{"formula": "anatase (titanium(IV) oxide)", "case": "Fe replacing Ti, charge -1, spin 5/2, about D2d symmetry, nucleus: Ti with 6 O at 1.90 to 2.00 Å, 3.03 Å from the atom with the most spin, mean of 4 alike", "xc": "PBEsol on HSE06 geometries", "remark": "not checked against measurements", "nuclear quadrupole coupling constant C_Q of ⁴⁷Ti [MHz]": -4.51}
{"formula": "β-Si3N4", "sg": "P63/m", "case": "Ti on Si's site, charge -2, spin 1, about Cs symmetry, nucleus: Ti with 5 N at 1.96 to 2.67 Å, part of the defect and with the most spin", "xc": "DD-PBE0 on HSE06 geometries", "remark": "not checked against measurements; the sign means little, as η is near 1", "nuclear quadrupole coupling constant C_Q of ⁴⁷Ti [MHz]": -28.8}